Simulation summary

According to RPA+ on HSE06's orbitals, interstitial Ar diffusion in germania (GeO$_2$) (rutile, neutral) (remark: this method missed its lab check) has a migration barrier (along [0 0 1]) of 0.17 eV.
According to RPA+ on HSE06's orbitals, interstitial K diffusion in indium(III) oxide (In$_2$O$_3$) (bixbyite, +1 charge state) (remark: this method missed its lab check) has a migration barrier (in all three dimensions) of 1.99 eV.
At the RPA+ on HSE06's orbitals level, interstitial Cl diffusion in zinc(II) selenide (ZnSe) (-1 charge state) (remark: this method missed its lab check) shows a migration barrier (in all three dimensions) of 0.88 eV.
At the DFT (r2SCAN) level, interstitial S diffusion in titania (TiO$_2$) (I4$_1$/amd) (anatase, +2 charge state) shows a migration barrier (in all three dimensions) of 1.11 eV.
At the hybrid DFT (HSE06) level, the N–vacancy pair moving on the C sublattice in silicon carbide (SiC) (4H, -1 charge state) (remark: this method missed its lab check) shows a migration barrier (within the (0 0 1) plane) of 3.84 eV.
According to DFT (r2SCAN), interstitial Au diffusion in yttria (Y$_2$O$_3$) (Ia$\bar{3}$) (bixbyite, +1 charge state) has a migration barrier (in all three dimensions) of 0.69 eV.
According to DFT (r2SCAN), interstitial Fe diffusion in lanthana (La$_2$O$_3$) (P$\bar{3}$m1) (hexagonal, +1 charge state, unpaired electrons: 3) has a migration barrier (within the (0 0 1) plane) of 0.75 eV and a upper bound on the migration barrier (in all three dimensions) of 1.23 eV.
At the hybrid DFT (HSE06) level, interstitial Br diffusion in tungsten diselenide (WSe$_2$) (P6$_3$/mmc) (bulk 2H, -1 charge state) (remark: r2SCAN's barrier changed by -0.36 eV from the smaller supercell to the larger, so it may not be converged in the cell's size) shows a migration barrier (within the (0 0 1) plane) of 1.67 eV.